DFT results

Compound  Space group  System  Method  Remark  Effective mass of electrons [m_0]
tetragonal Sn<sub>3</sub>Sr<sub>2</sub>BaO<sub>9</sub>  P4/mmm  -  r²SCAN+rVV10  -  0.22
rhombohedral AsScSe<sub>2</sub>Te  R3m  -  optB88-vdW  -  0.28
monoclinic GeSi<sub>2</sub>  Cm  -  DFT (LDA)  doubtful  0.28
Rb2KInF6  Fm-3m  +1.2% biaxial strain in the (001) plane  DFT-PBEsol  -  0.55